DFT results

| Compound | Space group | System | Theory | Calculated E<sub>g</sub> [eV] |
|---|---|---|---|---|
| Cs3 O4 Ta1(100) surface | I-42m, tetragonal | film 12.2 angstroms in thickness | HSE12s | 4.2 |
| Ag2 Ba2 Ca1 S4(010) surface | C2/m, monoclinic | film 4.0 angstroms in thickness | HSE12 | 3.0 |
| Mg2In7 | P-31m | (0001) surface, 7.3 Å film | DFT-HSE06 | 0.0 |
| Ir1 Pt1 Rh2(110) surface | P4/mmm, tetragonal | film 3.8 angstroms in thickness | r2SCAN+SOC | 0.0 |